Calculated properties

Calculations on ScNi2Si3 (I4/mmm, no. 139) with DFT-r2SCAN yield a nearest neighbours (Ni–Si) of 2.22 Å and a nearest neighbours (Sc–Si) of 2.86 Å.
Calculations on Na5Ti2S6 (C2/c, no. 15) with DFT-r2SCAN yield a nearest neighbours (Ti–S) of 2.25 Å and a nearest neighbours (Na–S) of 2.76 Å.
With r²SCAN+rVV10, we obtain for MgGe2Br6 (C2/m) a nearest neighbours (Mg–Br) of 2.65 Å and a nearest neighbours (Ge–Br) of 2.74 Å.
Calculations on C26H34Br4Ru2 (P-1, no. 2) with r²SCAN+rVV10 yield a nearest neighbours (C–H) of 1.08 Å, a nearest neighbours (C–C) of 1.39 Å, a nearest neighbours (Ru–C) of 2.15 Å and a nearest neighbours (Ru–Br) of 2.56 Å.
With r²SCAN+U, we obtain for CsMoF4 (P21/c, no. 14) a nearest neighbours (Mo–F) of 2.03 Å and a nearest neighbours (Cs–F) of 3.00 Å.
With DFT-r2SCAN, we obtain for monoclinic RbH2PO4 (P21/c) a nearest neighbours (H–O) of 1.02 Å, a nearest neighbours (P–O) of 1.51 Å and a nearest neighbours (Rb–O) of 2.98 Å.
Calculations on Ce4ON3 (Cmmm, no. 65) with DFT-r2SCAN yield a nearest neighbours (Ce–N) of 2.52 Å and a nearest neighbours (Ce–O) of 2.55 Å.
With DFT-r2SCAN, we obtain for Na4V2O7 (C2/m, no. 12) a nearest neighbours (V–O) of 1.68 Å and a nearest neighbours (Na–O) of 2.21 Å.
Calculations on Ba6BiI5 (C2/m) with r²SCAN+rVV10 yield a nearest neighbours (Ba–Bi) of 3.41 Å and a nearest neighbours (Ba–I) of 3.49 Å.
Calculations on V3Mn2Ga2 (R-3m) with DFT-r2SCAN yield a nearest neighbours (V–Mn) of 2.49 Å and a nearest neighbours (Mn–Ga) of 2.58 Å.
With r²SCAN+U, we obtain for SrCuSi4O10 (P4/ncc) a nearest neighbours (Si–O) of 1.59 Å, a nearest neighbours (Cu–O) of 1.93 Å and a nearest neighbours (Sr–O) of 2.53 Å.
With r²SCAN+rVV10, we obtain for PmSCl (P21/c, no. 14) a nearest neighbours (Pm–S) of 2.78 Å and a nearest neighbours (Pm–Cl) of 2.86 Å.